Simulation summary

a single Co adatom on 1 ML pseudomorphic Rh/Ru(0001) was studied in transition-state theory on PBEsol with r2SCAN+rVV10's prefactor (remark: not checked against measurements; the added element's arrangement is assumed), where its jump rate per path along the easiest diffusion direction at 25 °C equals 2.2e+08 s⁻¹, its jump rate per path along the easiest diffusion direction at 100 °C equals 1.3e+09 s⁻¹, its jump rate per path along the easiest diffusion direction at 250 °C equals 1.1e+10 s⁻¹ and its jump rate per path along the easiest diffusion direction at 400 °C equals 3.3e+10 s⁻¹. Within transition-state theory on r2SCAN+rVV10, a single Ru adatom on 1 ML pseudomorphic Co/Rh(111) (remark: not checked against measurements; it's partly embedded in the top layer; functionals disagree on its spin; the added element's arrangement is assumed; the prefactor is assumed, and may be tenfold off; only a scale, as the barrier is under 3 kT) is found to have a jump rate per path along the easiest diffusion direction at 400 °C of 9.5e+11 s⁻¹. an isolated Mo adatom on Ta(110) with 25% Cr in the top layer was studied in transition-state theory on RPBE with PBEsol's prefactor (remark: not checked against measurements; the added element's arrangement is assumed), where its jump rate per path along the easiest diffusion direction at 25 °C equals 3.4e-13 s⁻¹, its jump rate per path along the easiest diffusion direction at 100 °C equals 3.3e-08 s⁻¹, its jump rate per path along the easiest diffusion direction at 250 °C equals 0.016 s⁻¹ and its jump rate per path along the easiest diffusion direction at 400 °C equals 23 s⁻¹. an isolated Cu adatom on Cu(111) with 0.25 ML of Zn substituted into the surface layer was studied in transition-state theory on RPBE with r2SCAN+rVV10's prefactor (remark: not checked against measurements; the added element's arrangement is assumed), where its jump rate per path along the easiest diffusion direction at 25 °C equals 1.4e+09 s⁻¹, its jump rate per path along the easiest diffusion direction at 100 °C equals 6e+09 s⁻¹, its jump rate per path along the easiest diffusion direction at 250 °C equals 3.1e+10 s⁻¹ and its jump rate per path along the easiest diffusion direction at 400 °C equals 7.9e+10 s⁻¹. Within transition-state theory on PBEsol with r2SCAN+rVV10's prefactor, a single Pt adatom on W(110) (remark: the same calculation in r2SCAN+rVV10 missed its lab check on barriers) is found to have a jump rate per path along the easiest diffusion direction at 25 °C of 12 s⁻¹, a jump rate per path along the easiest diffusion direction at 100 °C of 1700 s⁻¹, a jump rate per path along the easiest diffusion direction at 250 °C of 510000 s⁻¹ and a jump rate per path along the easiest diffusion direction at 400 °C of 1.2e+07 s⁻¹. a Ni monomer on Co(0001) was studied in transition-state theory on r2SCAN+rVV10 with RPBE's prefactor (remark: this method missed its lab check on barriers; only a scale, as the barrier is under 3 kT), where its jump rate per path along the easiest diffusion direction at 25 °C equals 4e+11 s⁻¹, its jump rate per path along the easiest diffusion direction at 100 °C equals 5.9e+11 s⁻¹, its jump rate per path along the easiest diffusion direction at 250 °C equals 9e+11 s⁻¹ and its jump rate per path along the easiest diffusion direction at 400 °C equals 1.1e+12 s⁻¹. a single Ru adatom on 1 ML pseudomorphic Ta/Mo(110) was studied in transition-state theory on r2SCAN+rVV10 (remark: not checked against measurements; the added element's arrangement is assumed), where its jump rate per path along the easiest diffusion direction at 25 °C equals 2.1 s⁻¹, its jump rate per path along the easiest diffusion direction at 100 °C equals 530 s⁻¹, its jump rate per path along the easiest diffusion direction at 250 °C equals 290000 s⁻¹ and its jump rate per path along the easiest diffusion direction at 400 °C equals 9.6e+06 s⁻¹. a Cr monomer on Ir(111) was studied in transition-state theory on PBEsol with r2SCAN+rVV10's prefactor (remark: the same calculation in r2SCAN+rVV10 missed its lab check on barriers), where its jump rate per path along the easiest diffusion direction at 25 °C equals 1.4e+08 s⁻¹, its jump rate per path along the easiest diffusion direction at 100 °C equals 9.7e+08 s⁻¹, its jump rate per path along the easiest diffusion direction at 250 °C equals 9.2e+09 s⁻¹ and its jump rate per path along the easiest diffusion direction at 400 °C equals 3.2e+10 s⁻¹.